Calculated properties

NaSnAs (R3m) | rMS-RPBEl (remark: doubtful: the cell isn't fully relaxed) | formation energy -0.34 eV/atom
Ruddlesden-Popper Ba2SnO4 (I4/mmm), +1% uniaxial strain along [110] | PBEsol | computed smallest direct gap 3.117 eV
Ga3AlN3As (Pm), +1.2% biaxial strain in the (001) plane | PBEsol | volume 13.7 Å³/atom
Cd3HgTe4 (R3m) | GW (G0W0 from HSE06) | computed smallest direct gap 1.055 eV; vs experimental value: Cd0.75Hg0.25Te (alloy, F-43m): optical gap 1.15 eV (film, electrodeposited as x = 0.72, annealed at 300 C with Hg loss, optical absorption)
AuCaBi (F-43m) | MS0 | formation energy -0.83 eV/atom
BiTeF (P6_3mc), +2% biaxial strain in the (0001) plane, other dimensions held | SOGGA | mean electronic relative permittivity 9.109 | long-wavelength refractive index (mean over directions) 3.018
rubidium tellurate (Rb2TeO4) (I-42m) | SevenNet-0+D3(BJ) (machine-learned potential) | shear modulus (Hill average) 2.87 GPa | Young's modulus (Hill average) 8.16 GPa | elastic constant C11 28.01 GPa | elastic constant C12 18.03 GPa | elastic constant C13 14.90 GPa | elastic constant C33 16.68 GPa
RuPtAl2 (P4/mmm) | HSEsol (remark: without LO-TO splitting) | highest zone-center phonon frequency 347 cm-1